Calculated properties

## 4H-silicon carbide, C(Si)-F(C) pair, polytype: 4H, defect charge: +2, total spin: 1/2, Si site: hexagonal, C site: quasi-cubic, approx. defect point group: Cs
HSE06 results
spin population summed over all C atoms: 0.69 electrons
spin population summed over all F atoms: 0.03 electrons
spin population summed over all Si atoms: 0.29 electrons